First-principles data

According to optB88-vdW//rev-vdW-DF2, the reaction Ni(dmap)2* → Ni(dmap)* + dmap* on Ni/Si-terminated NiSi(111) precovered with 7.8 Ni per nm² (1.54 nm² cell, dmap: 1-dimethylamino-2-propoxide) (remark: the same calculation in rev-vdW-DF2 missed its lab check on clean surfaces' barriers; the barrier may be too high, as the path starts above the reactants' lowest state; the clean surface was searched harder than the layer; DFT didn't follow the whole path; it binds differently on the clean surface) has a ΔEa,app (covered − clean), with gas-phase reference states of 1.55 eV.
At the rev-vdW-DF2 level, the surface reaction SiH3CH3(a) → CH3(a) + SiH3(a) on Si-terminated CoSi2(111) with Co preadsorbed at 5.4 atoms nm⁻² (lateral cell area: 1.12 nm²) (remark: this method missed its lab check on clean surfaces' barriers; only an estimate, as no saddle converged; it binds differently on the clean surface) shows a ΔEa,app (covered − clean), with gas-phase reference states of -2.61 eV.
According to optB88-vdW//rev-vdW-DF2, the elementary step H2O(ad) → OH(ad) + H(ad) on acac-modified Rh(211) (ligand density 1.7 nm⁻²) (1.78 nm² cell, acac: acetylacetonate) (remark: the same calculation in rev-vdW-DF2 missed its lab check on clean surfaces' barriers; the clean surface's cell may differ in width) has a ΔEa,app (covered − clean), with gas-phase reference states of -0.03 eV.
At the r²SCAN+rVV10//rev-vdW-DF2 level, the surface reaction TaF5* → TaF4* + F* on aluminum-terminated Al3Ta(110) precovered with 3.6 CH3CH(CH2)CH3/nm² (lateral cell area: 1.4 nm²) (remark: the same calculation in rev-vdW-DF2 missed its lab check on clean surfaces' barriers; the layer rearranges into a higher form than its reference, and a lower one may exist) shows a ΔEa,app (covered − clean), with gas-phase reference states of 0.88 eV.
At the RPBE//rev-vdW-DF2 level, the reaction Ir(acac)3* → Ir(CH3C(O)CC(CH3)O)(acac)2* + H* on Ir(111) precovered with 15.5 Zn per nm² (1.61 nm² cell, acac: acetylacetonate) (remark: the barrier may be too high, as the path starts above the reactants' lowest state; it binds differently on the clean surface) shows a ΔEa,app (covered − clean), with gas-phase reference states of 2.80 eV.
At the rev-vdW-DF2 level, the reaction Ni(CH2CHCH2)(Cp)* → Ni(CH2CHCH)(Cp)* + H* on Ni-terminated δ-Ni2Si(100) (axes b < a < c) precovered with 4.8 I per nm² (lateral cell area: 1.05 nm²) (remark: this method missed its lab check on clean surfaces' barriers; the barrier may be too high, as the path starts above the reactants' lowest state; the layer rearranges into a higher form than its reference, and a lower one may exist; it binds differently on the clean surface) shows a ΔEa,app (covered − clean), with gas-phase reference states of 3.25 eV.
According to rev-vdW-DF2, the reaction Cu(hfac)(cod)* → Cu(hfac)* + cod* on Al-terminated θ-CuAl2(001) precovered with 15.9 Al per nm² (1.83 nm² cell, cod: 1,5-cyclooctadiene, hfac: hexafluoroacetylacetonate) (remark: this method missed its lab check on clean surfaces' barriers; the saddle has no imaginary mode on a rigid slab; the surface itself rearranges; it binds differently on the clean surface) has a ΔEa,app (covered − clean), with gas-phase reference states of -0.03 eV.
At the optB88-vdW//rev-vdW-DF2 level, SiH3CH3* dissociation into SiH2CH3* and H* on Si-terminated TaSi2(10-12) with 15.7 preadsorbed F atoms per nm² (lateral cell area: 1.53 nm²) (remark: the same calculation in rev-vdW-DF2 missed its lab check on clean surfaces' barriers; the layer has a lower arrangement that the search missed; the surface itself rearranges; counts from the reactant's rearranged layer; the search may have missed a lower arrangement of the layer; may include a further rebuilding of the surface; it binds differently on the clean surface) shows a ΔEa,app (covered − clean), with gas-phase reference states of 0.79 eV.
According to rev-vdW-DF2, SiH2Cl2* dissociation into SiH2Cl* and Cl* on Si-terminated NbSi2(10-12) with 16.9 preadsorbed Nb atoms per nm² (lateral cell area: 1.53 nm²) (remark: this method missed its lab check on clean surfaces' barriers; the layer has a lower arrangement that the search missed; the surface itself rearranges; the layer is metastable; the clean surface's value is doubtful; further bonds break past the saddle) has a ΔEa,app (covered − clean), with gas-phase reference states of -2.43 eV.
At the RPBE//rev-vdW-DF2 level, RuCl2(CO)3(ads) → RuCl(CO)3(ads) + Cl(ads) over I-precovered (4.1 per nm²) Ru/Si-terminated RuSi(110) of the CsCl type (lateral cell area: 0.97 nm²) (remark: it binds differently on the clean surface) shows a ΔEa,app (covered − clean), with gas-phase reference states of 1.68 eV.
According to rev-vdW-DF2, the elementary step (CH3)2NNH2(ad) → CH3N(CH2)NH2(ad) + H(ad) on acac-modified Mo(110) (ligand density 2.3 nm⁻²) (1.75 nm² cell, acac: acetylacetonate) (remark: this method missed its lab check on clean surfaces' barriers; the layer has a lower arrangement that the search missed; the clean surface's cell may differ in width) has a ΔEa,app (covered − clean), with gas-phase reference states of 0.56 eV.
At the optB88-vdW//rev-vdW-DF2 level, the reaction Ru(C6H6)(chd)* + O* → Ru(cyclo[CH2CHCHCHCHCH])(C6H6)* + OH* on Ru(10-15) precovered with 5.9 O per nm² (1.69 nm² cell, chd: 1,3-cyclohexadiene) (remark: the same calculation in rev-vdW-DF2 missed its lab check on clean surfaces' barriers; the barrier may be far too high, as the path may not begin at the reactant's lowest pose; the layer rearranges into a higher form than its reference, and a lower one may exist; the search may have missed a lower arrangement of the layer; the clean surface's cell may differ in width; it binds differently on the clean surface) shows a ΔEa,app (covered − clean), with gas-phase reference states of 1.25 eV.